Relaxed structures from a DFT study of the reaction O-Ta(NMe2)4* + H2O → O-Ta(NMe2)3(OH)* + HNMe2 (co-reactant's ligand exchange; following O-H* + Ta(NMe2)5 → O-Ta(NMe2)4* + HNMe2; the grafted Ta is bonded to one O and one OH of the surface) on amorphous Ta2O5 with 4.7 OH per nm²

They can include metastable forms and reference structures, such as a clean host or a free molecule. Learned potentials proposed many of the starting structures, and made any amorphous part.

A slab (C6H30N3O67Ta25), relaxed in r2SCAN+rVV10 with the first 49 atoms held:
131
Lattice="11.1278 0 0 -0.443 11.4116 0 0 0 30" pbc="T T F"
H 3.724 9.519 6
H 2.882 7.387 6.176
O 2.842 9.295 6.318
O 2.924 6.495 6.567
H 0.595 9.244 6.573
H 1.854 0.684 7.546
O 0.745 9.534 7.479
H 6.773 5.905 7.679
O 9.882 7.999 7.74
O 7.698 6.181 7.752
O 4.599 10.292 7.785
O 2.536 0.328 8.125
O 4.84 5.154 8.054
Ta 2.679 9.712 8.248
Ta 3.183 6.081 8.387
O 7.596 0.341 8.471
O 9.711 10.951 8.577
H 5.228 4.592 8.747
O 1.61 5.16 8.701
O 10.525 2.332 8.774
O 10.202 5.142 8.752
Ta 9.133 6.652 8.841
O 3.209 7.957 8.753
Ta 5.841 0.005 9.033
O 1.934 2.64 8.963
Ta 10.502 9.309 9.037
O 4.866 1.625 9.154
Ta 9.224 1.087 9.33
Ta 0.372 3.85 9.551
O 7.918 2.576 9.663
O 1.227 9.526 9.707
Ta 3.028 1.444 9.814
O 8.508 8.423 9.819
O 3.427 10.754 9.916
O -0.254 7.551 10.128
O 3.652 5.792 10.381
O 8.093 5.994 10.474
O 5.946 4.169 10.618
O 5.814 10.594 10.649
Ta 7.89 4.029 10.814
O 9.86 3.814 10.904
O 9.649 0.663 11.041
O 5.704 8.032 10.97
O 10.435 9.963 11.014
O 1.763 1.004 11.234
O 3.557 2.826 11.165
O 1.224 3.877 11.188
Ta 7.494 7.897 11.373
O 2.809 8.551 11.393
Ta 0.811 8.42 11.55
Ta 4.328 4.612 11.551
Ta 4.376 9.512 11.618
Ta -0.186 11.405 12.194
O 1.221 6.768 12.413
O 7.715 9.399 12.466
O 3.763 11.211 12.511
O -0.049 2.024 12.555
O 8.003 3.506 12.581
Ta 1.941 2.735 12.728
O 10.202 8.113 12.737
O 1.009 9.99 12.714
O 5.364 5.527 12.883
Ta 10.046 3.583 12.973
O 2.916 4.617 12.956
O 9.955 5.43 12.962
O 7.691 6.814 12.992
O 4.808 9.009 13.361
O 3.559 2.304 13.685
O 9.753 11.094 13.699
O 1.621 0.885 13.776
O 0.776 3.923 13.844
Ta 1.809 5.888 14.041
Ta 3.469 0.386 14.077
Ta 9.659 6.975 14.065
O 6.698 11.293 14.113
Ta 8.258 10.142 14.161
Ta 6.488 5.956 14.323
O 3.055 7.215 14.298
O 9.356 3.148 14.722
O 0.15 6.65 14.922
O 8.642 8.447 14.97
O 2.879 10.103 15.031
O 6.254 4.264 15.226
O 8.314 5.668 15.165
Ta 4.082 8.631 15.22
O 5.682 7.259 15.267
O 4.842 0.821 15.442
Ta 7.945 3.681 15.848
O 2.34 5.235 15.83
Ta 6.546 0.198 15.886
H 10.43 0.861 15.973
O 5.385 9.799 16.125
O 8.122 10.801 16.054
H 1.911 4.48 16.238
O 7.335 1.965 16.265
H 0.467 8.831 16.44
H 7.806 8.256 16.637
H 3.033 6.949 16.802
O 3.396 7.851 16.825
C 10.74 1.302 16.917
H 10.495 2.369 16.904
H 0.706 1.229 16.993
H 6.48 8.897 17.046
H 0.337 10.475 17.074
H 10.098 7.106 17.159
C 0.248 9.425 17.334
O 7.346 8.598 17.436
O 8.514 4.214 17.585
H 8.716 5.14 17.752
N 10.036 9.11 17.837
O 6.533 11.29 17.938
Ta 8.571 10.431 17.998
N 10.112 0.655 18.063
C 9.952 7.677 18.086
H 1.012 9.178 18.08
H 5.863 10.751 18.372
H 8.997 7.408 18.537
H 10.757 7.374 18.767
H 10.139 2.415 19.21
C 10.486 1.377 19.274
H 0.45 1.394 19.382
N 8.194 10.291 19.957
H 7.214 0.429 20.137
H 10.055 0.909 20.155
H 9.679 8.837 20.334
C 7.198 11.029 20.721
C 8.895 9.38 20.854
H 6.39 10.369 21.068
H 8.199 8.658 21.301
H 8.105 0.05 21.617
H 9.357 9.941 21.677

A slab (C6H30N3O67Ta25), relaxed in r2SCAN+rVV10 with the first 49 atoms held:
131
Lattice="11.1278 0 0 -0.443 11.4116 0 0 0 30" pbc="T T F"
H 3.724 9.519 6
H 2.882 7.387 6.176
O 2.842 9.295 6.318
O 2.924 6.495 6.567
H 0.595 9.244 6.573
H 1.854 0.684 7.546
O 0.745 9.534 7.479
H 6.773 5.905 7.679
O 9.882 7.999 7.74
O 7.698 6.181 7.752
O 4.599 10.291 7.785
O 2.536 0.328 8.125
O 4.84 5.154 8.054
Ta 2.679 9.712 8.248
Ta 3.183 6.081 8.387
O 7.596 0.341 8.471
O 9.711 10.951 8.577
H 5.228 4.593 8.747
O 1.61 5.16 8.701
O 10.525 2.332 8.774
O 10.202 5.142 8.752
Ta 9.133 6.652 8.841
O 3.209 7.957 8.753
Ta 5.841 0.005 9.033
O 1.934 2.64 8.963
Ta 10.502 9.309 9.037
O 4.866 1.625 9.154
Ta 9.224 1.087 9.33
Ta 0.371 3.85 9.551
O 7.918 2.576 9.663
O 1.227 9.525 9.707
Ta 3.028 1.444 9.814
O 8.508 8.423 9.819
O 3.427 10.754 9.916
O -0.254 7.551 10.129
O 3.652 5.793 10.381
O 8.093 5.995 10.474
O 5.946 4.169 10.618
O 5.814 10.594 10.649
Ta 7.89 4.029 10.814
O 9.86 3.814 10.904
O 9.649 0.663 11.041
O 5.704 8.032 10.97
O 10.435 9.963 11.014
O 1.763 1.004 11.234
O 3.557 2.826 11.165
O 1.224 3.877 11.188
Ta 7.494 7.897 11.373
O 2.809 8.551 11.393
Ta 4.324 4.611 11.547
Ta 0.824 8.406 11.554
Ta 4.378 9.518 11.604
Ta -0.22 11.385 12.231
O 1.265 6.727 12.391
O -0.052 2.008 12.55
O 7.754 9.354 12.515
O 3.791 11.215 12.5
O 7.999 3.498 12.579
Ta 1.944 2.708 12.699
O 1.014 9.985 12.71
O 10.291 8.094 12.794
O 2.913 4.601 12.937
O 9.939 5.43 12.94
O 5.357 5.541 12.876
Ta 10.049 3.583 12.951
O 7.72 6.793 12.989
O 4.823 8.998 13.347
O 3.552 2.311 13.688
O 9.697 11.082 13.71
O 1.625 0.872 13.771
O 0.766 3.907 13.804
Ta 1.736 5.808 14.038
Ta 3.482 0.387 14.064
Ta 9.648 6.965 14.075
O 6.608 11.102 14.25
Ta 6.477 5.971 14.308
O 2.882 7.308 14.323
Ta 8.213 10.118 14.275
O 9.39 3.184 14.717
O 0.129 6.463 14.943
O 8.612 8.401 14.965
O 2.907 10.107 14.994
Ta 4.007 8.559 15.124
O 8.316 5.659 15.165
O 5.616 7.25 15.225
O 6.233 4.318 15.255
H 0.129 8.831 15.36
O 4.796 0.833 15.453
H 3.236 4.414 15.708
O 2.539 5.076 15.665
Ta 7.977 3.748 15.814
H 0.513 10.432 15.948
Ta 6.485 0.296 16.039
H 0.95 1.868 16.126
O 7.338 2.013 16.073
O 8.098 10.835 16.23
C 0.357 9.404 16.266
O 5.353 9.741 16.257
H 10.344 1.868 16.372
H 1.295 9.002 16.661
C 0.171 1.818 16.896
H 3.16 6.998 16.933
H 9.914 7.303 16.878
O 3.494 7.903 16.872
H 5.377 9.439 17.172
H 2.353 0.377 17.347
N 10.425 9.319 17.255
H 0.261 2.703 17.541
O 8.538 4.081 17.603
N 0.278 0.584 17.657
C 10.263 7.948 17.694
Ta 9.337 10.926 17.816
O 6.366 0.25 17.941
H 8.891 4.928 17.893
H 0.094 7.528 18.032
C 1.614 0.344 18.159
H 7.15 0.7 18.366
O 8.732 1.101 18.503
H 8.86 2.053 18.455
H 9.533 7.887 18.499
H 1.235 10.776 18.63
H 1.895 1.108 18.894
H 6.925 10.236 19.386
N 9.019 10.006 19.521
H -0.116 9.503 19.942
C 7.692 9.958 20.108
C 10.039 9.53 20.433
H 7.472 8.945 20.469
H 9.808 8.519 20.791
H 7.613 10.651 20.956
H 10.11 10.184 21.311
